Computed values

formula; symmetry; case; method; result
FeCoNi₂; Pmma; under biaxial strain of +1.6% in the (001) plane; EAM (force field); "strain energy Es 5.281 meV atom⁻¹; direction-averaged in-plane stress σip (positive for tension) 4.629 GPa"
ZrSiC₂; P3m1; under biaxial strain of +2% in the (0001) plane; DFT-r2SCAN; calculated bandgap 1.20 eV